Formula	Space group	Case	Functional	Remark	Result	observed
4H-SnS2	P63mc	+0.75% shear strain between [1-100] and [11-20]	HSE06+D3	-	lowest q = 0 optical phonon frequency ν_opt (minus sign if imaginary) 19.87 cm-1	-
GeTe	Cmcm	-	HISS+SOC	-	calculated E_gap 0.00 eV	GeTe (amorphous): optical gap = 0.7 eV (298 K, Tauc gap)
BeZn₄S₄Se	R3m	-	DFT (r2SCAN)	-	heat of formation -0.97 eV per atom	-
La₃RuZn₂	P4/mmm	(001) biaxial strain, ε∥ = -2.4%, ε⊥ = 0	MACE-MPA-0 (machine-learned potential)	-	lowest q = 0 optical phonon frequency ν_opt (minus sign if imaginary) 35.41 cm-1	-
Y2GeSe	R-3m	-	TPSS	-	electronic DOS in a window of about ±0.4 eV centered on the Fermi energy 0.258 states/eV per atom	-
SiSTe	R3̄m	biaxial ε∥ = -1.5%, (0001) plane	rVV10	-	electronic DOS in a window of about ±0.2 eV centered on the Fermi energy 0.437 states/eV per atom; E(ε) − E(0) 5.134 meV per atom; mean biaxial stress (tension positive) -2.449 GPa	-
Mg₃CdSSeTe₂	Cm	at p = 2 GPa	DFT (r2SCAN)	without LO-TO splitting	highest phonon wavenumber at q = 0 (without LO–TO splitting) 332 cm-1	-
Mg2ScPd3	P4/mmm	-	DFT (r2SCAN)	-	c-axis resistivity–mean free path product 8.040 10⁻¹⁶ Ω m²	-